Simulation summary

DFT (PBEsol) gives rhombohedral In5PBi2Sb2 [R3m, rhombohedral] (on the lattice of Ga5PBi2Sb2) (remark: without LO-TO splitting) an ω_max(Γ) of 341 cm^-1. DFT (r2SCAN) predicts that tetragonal CaPtMnSi2 [I-4m2, tetragonal] (remark: without LO-TO splitting) has an ω_max(Γ) of 375 cm^-1. rVV10 predicts that trigonal TiAs2O6F2 [P-3, trigonal] (on the lattice of TiP2O6F2) (remark: without LO-TO splitting) has an ω_max(Γ) of 896 cm^-1. PET-OMat-S (machine-learned potential) gives orthorhombic Cu2ZnPbS2Se2 [Fmm2, orthorhombic] (on the lattice of Cu2ZnGeS2Se2) (remark: without LO-TO splitting) an ω_max(Γ) of 330 cm^-1. hybrid DFT (HSE06) gives TaNb2Co2Mo [Cmmm] (remark: without LO-TO splitting) an ω_max(Γ) of 254 cm^-1. DFT (PBEsol) gives monoclinic CsCl2 [C2/m, monoclinic] (remark: without LO-TO splitting) an ω_max(Γ) of 346 cm^-1. PET-OMat-S (machine-learned potential) predicts that rhombohedral La2GaCoO6 [R-3, rhombohedral] (remark: without LO-TO splitting) has an ω_max(Γ) of 675 cm^-1. hybrid DFT (HSE06) predicts that YWO4 [Cmmm] (-3% biaxial strain in the (001) plane, other dimensions held) (remark: without LO-TO splitting) has an ω_max(Γ) of 896 cm^-1. DFT (r2SCAN) predicts that cubic Ba2GaNbO6 [Fm-3m, cubic] (+3% biaxial strain in the (111) plane, other dimensions held) (remark: without LO-TO splitting) has an ω_max(Γ) of 704 cm^-1. PET-MAD-S 1.6 (machine-learned potential) gives trigonal GaInAsSb [P3m1, trigonal] (remark: without LO-TO splitting) an ω_max(Γ) of 261 cm^-1. DFT (r2SCAN) gives In3GaAsPSb2 [Cm] (remark: without LO-TO splitting) an ω_max(Γ) of 330 cm^-1. PET-OMat-S (machine-learned potential) predicts that orthorhombic V2B3 [Cmcm, orthorhombic] (+3% uniaxial strain along [100]) (remark: without LO-TO splitting) has an ω_max(Γ) of 928 cm^-1.